Calculated properties

SnCr4Nb in F-43m, cubic by DFT-r2SCAN => electronic DOS at the Fermi energy 0.55 per eV per atom
Sn2Ca3N2 in I4/mmm, tetragonal by DFT-r2SCAN => electronic DOS at the Fermi energy 0.28 per eV per atom
EuOsO4 in P-1 by DFT-r2SCAN => electronic DOS at the Fermi energy 0.46 per eV per atom
Sn6Te3Se2S in C2/m, monoclinic by r2SCAN+rVV10 => electronic DOS at the Fermi energy 0.004 per eV per atom
Sn3InAu3 in R-3, rhombohedral by DFT-r2SCAN => electronic DOS at the Fermi energy 0.37 per eV per atom
RuNiNb in Amm2, orthorhombic by DFT-r2SCAN => electronic DOS at the Fermi energy 0.76 per eV per atom
Rh2AgF11 in I4/mcm, tetragonal by DFT-r2SCAN => electronic DOS at the Fermi energy 0.52 per eV per atom
YMg2 in Fd-3m by DFT-r2SCAN => electronic DOS at the Fermi energy 0.96 per eV per atom
RuZr5Sb3 in P6_3/mcm, hexagonal by DFT-r2SCAN => electronic DOS at the Fermi energy 0.94 per eV per atom
Ca2Ir4GeSi3 in P-4m2 by DFT-r2SCAN => electronic DOS at the Fermi energy 0.43 per eV per atom
Mg4NiIn in Immm by DFT-r2SCAN => electronic DOS at the Fermi energy 0.29 per eV per atom
V3TaTe8 in P-6m2, hexagonal by r2SCAN+rVV10 => electronic DOS at the Fermi energy 0.30 per eV per atom